{"formula": "alpha-quartz silicon(IV) oxide", "case": "arsenic–vacancy defect pair (AsSi–VO), M_tot = 0 μ_B at q = +1, M_tot = 1 μ_B at q = 0, metastable state at q = +1", "xc": "HSE", "remark": "such values missed their lab check", "full width at half maximum of the emission band at 0 K for electron capture at charge +1 [eV]": 0.58, "PL FWHM (0 K, hole capture, initial charge 0) [eV]": 0.58}
{"formula": "monoclinic hafnium dioxide", "case": "substitutional nickel impurity at the hafnium site (NiHf), total spin moment of 1 μB in the -1 charge state and 2 μB in the -2 charge state", "xc": "DD-r2SCAN", "remark": "the spin is unsure; the host also self-traps holes; such values missed their lab check", "PL FWHM (0 K, hole capture, initial charge -2) [eV]": 0.48}
{"formula": "diamond cubic elemental silicon", "sg": "Fd-3m, cubic", "case": "rhenium in an interstitial position (Re_i), total spin moment of 0 μB in the +1 charge state and 1 μB in the 0 charge state", "xc": "r²SCAN", "remark": "such values missed their lab check", "full width at half maximum of the emission band at 0 K for electron capture at charge +1 [eV]": 0.06, "PL FWHM (0 K, hole capture, initial charge 0) [eV]": 0.06}
{"formula": "carbon", "sg": "Fd-3m, cubic", "case": "iron at a substitutional site (FeC), total spin moment of 0 μB in the 0 charge state and 1 μB in the -1 charge state", "xc": "HSE", "remark": "such values missed their lab check", "PL FWHM (0 K, hole capture, initial charge -1) [eV]": 0.25}